Simulation summary

Compound; Space group; System; Functional; Result
(110)-oriented Al12CdMg16 surface; I-43m; -; r2SCAN; surface energy 0.71 J m-2
HgMg2Se3; Cc; Li replacing Hg; r²SCAN+rVV10, against HSE06's band edges; "energy of the defect's acceptor level (E_VBM = 0) 0.48 eV; depth of the deepest CTL from the closest band edge 0.48 eV; photon energy ħω_max at the maximum of the defect emission band 0.96 eV; defect capture barrier Eb (classical) 0.31 eV"
ordered Ge0.125Si0.875; P-43m; -; optB86b-vdW; volume per atom 20.6 Å3/atom
HgTe3Zn2; Imm2; -; r²SCAN+rVV10; ΔEf -0.41 eV per atom
orthorhombic copper zinc germanium sulfide; -; -; r²SCAN+rVV10; B0 86 GPa
Zn35NbO36; Cm; -; r2SCAN; ΔEf -1.62 eV per atom
Pd5Rh; P-3m1; -; r²SCAN+rVV10; "max. atomic moment 1.13 Bohr magnetons; volume magnetization μ0M 0.41 T; unsigned degree of spin polarisation at EF 32 %; energy change from FM to the most stable non-FM ordering 21 meV per magnetic atom"
AsTeTh; P4/nmm; -; r²SCAN+rVV10; B0 81 GPa
Ir2NiTi; P4/mmm; -; r²SCAN, quasi-harmonic to first order; "direction-averaged linear expansion coefficient αL(300 K) computed with the r2SCAN functional 7.6 ppm/°C; r²SCAN mean coefficient of linear thermal expansion (CLTE) between 300 and 1000 K 8.1 ppm/°C; average Grüneisen parameter at 300 K (r2SCAN) 2.15; r2SCAN thermal pressure coefficient at 300 K 6.29 MPa/K"
ScTi8Nb8Sb7O48; P1; -; r²SCANh; ΔEf -2.72 eV per atom
As6Ir7Mg4; Im-3m; -; r2SCAN; ΔEf -0.50 eV per atom
Y2CuS; Cmcm; -; r²SCAN+rVV10; B0 87 GPa
Al4BaPd; Pmma; -; r²SCAN, from the Fermi surface; average plasma frequency ωp 3.34 eV
GaO6Sc3; Ia-3; -; r2SCAN; "D_calc 4.38 g/cm³; E_hull (compound itself excluded from the hull) 45 meV atom⁻¹; cohesive energy 6.57 eV per atom"
(100)-oriented AlAs3Ca3 surface; Pnma; -; r2SCAN; ionization potential (IP) 3.53 eV
LiSn2P3O10; P21/c; -; HSE06; net magnetization 0.00 Bohr magnetons per atom